According to SevenNet-l3i5 (machine-learned potential), BeCd4Se2Te3 in Cm has a Voigt–Reuss–Hill shear modulus of 14.69 GPa, an E_VRH of 39.24 GPa, a Poisson's ratio (Voigt–Reuss–Hill average) of 0.336, an isotropic aggregate V_P of 3.317 km s⁻¹, an isotropic aggregate V_S of 1.650 km s⁻¹ and a Debye temperature from elastic wave velocities of 175.9 K.
According to HSE06+D3, Cl4 Ir4 O3 S1 in P3m1, No. 156 (remark: doubtful: the cell and its end members may not have kept one structure) has an IrSCl–IrOCl mixing energy (P3m1 endmembers as reference) of 8.094 meV atom⁻¹.
According to rev-vdW-DF2, A15 Ta3Au in Pm-3n, No. 223 has a DOS near E_F (about ±0.2 eV) of 1.488 states/eV per atom.
According to HSE12s, Ca1 Ir3 Sc2 in P4/mmm, No. 123 has a DOS near E_F (about ±0.2 eV) of 0.381 states/eV per atom.
At the PBEsol level, Cu1 In1 in Pmma, No. 51 shows a DOS near E_F (about ±0.2 eV) of 0.267 states/eV per atom and a Fermi velocity averaged over the Fermi surface of 9.800 10⁵ m/s.
At the HSE06 level, Ge1 Sr4 Te5 in I4/mmm, No. 139 (in the Sr4SnTe5 lattice) shows a calculated E_gap of 1.63 eV.
According to vdW-DF3-opt2, RbCaCO3F in P-6m2 has a softest optical mode frequency at q = 0 (negative if unstable) of 57.39 1/cm.
At the HSE06 level, Hf1 Pt1 Si1 in F-43m, No. 216 (at 7.5 gigapascals) shows a calculated minimum direct band gap of 2.778 eV.
According to r2SCAN+SOC, Co2 Ir1 Ti1 in P4/mmm, No. 123 (in the TiIrPt2 lattice) (remark: doubtful) has a DOS near E_F (about ±0.2 eV) of 0.671 states/eV per atom, a largest atomic spin magnetic moment of 1.819 Bohr magnetons and a largest absolute orbital contribution to an atom's magnetic moment of 0.077 Bohr magnetons.
At the r²SCAN level, Al1 O1 Sr3 in Pm-3m, No. 221 shows an average volume per atom of 27.6 Å3/atom.
According to r2SCAN+D3(BJ), Br3 Cl1 Ga4 in Cm, No. 8 (remark: doubtful: it relaxed to a cell whose proportions differ from the given one's by over 8%) has an E_f of -0.81 eV/atom.
At the r2SCAN+D4 level, As1 Ga1 S4 in I-4, No. 82 (remark: doubtful) shows a directional harmonic mean hole mass ⟨1/m_h*⟩⁻¹ of 0.904 mₑ.
According to HSE06, Cu2 La1 Mg1 P2 in P-3m1, No. 164 has an elastic modulus C33 of 100.5 GPa, an elastic modulus C44 of 28.08 GPa, a Poisson's ratio (Voigt–Reuss–Hill average) of 0.309, an isotropic aggregate V_P of 5.032 km s⁻¹, an isotropic aggregate V_S of 2.643 km s⁻¹ and a Debye temperature from elastic wave velocities of 338.8 K.
According to r²SCAN, Hf3TaN4 in Pmm2 (+2.25% uniaxial strain along [100]) has an average volume per atom of 11.5 Å3/atom.
According to HSE06, MgLaSn in P4/nmm has a calculated E_gap of 0.00 eV.
According to MACE-MPA-0 (machine-learned potential), Ba2 Ir1 O4 in I4/mmm, No. 139 (-1% uniaxial deformation along [110]) has an average volume per atom of 15.9 Å3/atom.